Calculated properties

Calculations on InFCl⁻ formation by electron attachment to gas-phase InHFCl with loss of a neutral hydrogen atom with PBE0-D3(BJ)//ωB97X-D3(BJ) (remark: not checked against measurements) yield a thermodynamic threshold (T = 0 K) of -0.41 eV.

Calculations on Sc-doped monoclinic Hf0.5Zr0.5O2 (P21/c) with Sc on 6.25% of cation sites and charge-compensating vacancies on 1.56% of O sites (ε_xx = ε_yy = +2% referred to the polar phase's (001) plane, this phase's own lowest-energy orientation, one SQS realization, Hf15Zr15Sc2O63) with DFT-LDA (remark: not checked against measurements) yield a ΔE relative to the polar Pca2_1 film of -76.3 meV per formula unit.